methylated amorphous SiO₂ as a model for SiOCH, with 2.8 Si–CH₃ nm⁻² and 1.4 OH nm⁻², reaction C5H15N2OSi* + H* → C5H16N2OSi at a full inhibitor layer of tris(dimethylamino)(methyl)silane (bound by SiMe(NMe2)3 + H* → SiC5H15N2* + C2H7N; 0.7 per nm²), surface cell area 1.45 nm²
functional: r2SCAN+rVV10
remark: this method missed its lab check on layers' densities and losses; a higher saddle may lie on the way; from a constrained structure, not a true saddle; one patch of a glass that a learned potential made; the saddle may be that of another motion; the slab may have a lower form
E_a: 6.11 eV

Si(100)-(2×1) surface with one NH₂ and one H per dimer and all NH₂ groups aligned on one side of the row, reaction Si-H* + SiMe3(NMe2) → Si-SiMe3* + HNMe2 (SiMe3(NMe2) = (dimethylamino)trimethylsilane), surface cell area 1.18 nm²
functional: r2SCAN+rVV10
remark: this method missed its lab check on barriers; a higher saddle may lie on the way; the saddle covers only part of the step
barrier height measured from the adsorbed state: 1.34 eV
E_TS − E(separated reactants): 0.79 eV

otherwise H-covered Si(001)-(2×1) with SB steps (rebonded), reaction SiHCl3(g) → SiHCl2* + Cl* (dissociative adsorption) at two neighbouring rebonded atoms at a step's foot (bare Ge and bare Ge), 4.73 nm² supercell
functional: r2SCAN+rVV10
remark: this method missed its lab check on barriers
ΔE‡ (from the adsorbed state): 0.26 eV
saddle-point energy relative to the separated reactants: -0.13 eV
activation energy for the back reaction: 1.67 eV
E_a,overall (largest energy increase from any state to a later one): 0.26 eV